Calculated properties

formula; symmetry; theory; formation energy [eV per atom]
VPd3Cu2; P4/mmm; DFT-r2SCAN; -0.18